Simulation summary

Crystal, Symmetry, Case, Method, Remark, Result
CrFe2Pd2, I4/mmm, external pressure of 4.5 GPa, LDA, doubtful: the result may owe much to the strain of another method's geometry, density of states within about 0.2 eV of the Fermi level 1.175 states/eV per atom; spin polarisation near the Fermi level -12.57 %; largest spin moment on one atom 2.256 μB
GaB4N3P2, Cm, -, GGA-PBEsol, -, lowest optical phonon at the zone centre (negative if imaginary) -81.19 cm⁻¹
Ga4P2AsSb, Pmm2, -, GGA-PBEsol, -, transverse speed of sound in a polycrystal 2.971 km/s; elastic Debye temperature 346.7 K
ZrSnSSe3, P3m1, external pressure of 1 GPa, HSE06+D3, -, lattice constant a 3.747 Å; lattice constant c 12.11 Å; density 5.403 g/cm³; mean distance to the nearest neighbour 2.639 Å; shortest distance from S to its first shell of neighbours 2.559 Å; longest distance from S to its first shell of neighbours 2.559 Å
ordered BeHg2Te0.5Se2.5, Cm, -1.5% (001) biaxial strain, HSE, without LO-TO splitting, highest zone-center phonon frequency 508 cm⁻¹
Cd3Be3S2Se4, P3m1, -, GGA-PBEsol, -, bulk modulus 63 GPa
ScZnPO, P4/nmm, -, LDA, doubtful: it includes the strain energy of another functional's geometry, formation energy -1.9 eV per atom
Cr2Ta2C3, C2/m, -, GGA-PBEsol, -, density of states within about 0.2 eV of the Fermi level 0.476 states/eV per atom
Ba2AuIn3, Cm, -3% (001) biaxial strain, HSE, -, volume 30 Å³ per atom
Ir4Ni, R-3m, -, HSE, -, formation energy 0.0 eV per atom
LaPdIn2Si, Imm2, -, LDA, -, density of states within about 0.2 eV of the Fermi level 0.269 states/eV per atom
Mo2Nb3N5, P-6m2, -, GGA-PBEsol, -, bulk modulus 353 GPa
TiTa3Si2, Fmm2, -, r²SCAN, -, formation energy -0.7 eV per atom
Pt2S2SeTe, Pm, +0.75% shear strain between [010] and [100], r2SCAN+D3(BJ), without LO-TO splitting, highest zone-center phonon frequency 307 cm⁻¹
Cs2PbCl3I, I4mm, -, r²SCAN, -, mean electron effective mass 0.35 electron masses
Ti3Cu, Immm, -, WC, -, density of states within about 0.2 eV of the Fermi level 1.608 states/eV per atom; mean Fermi velocity 1.921 10⁵ m/s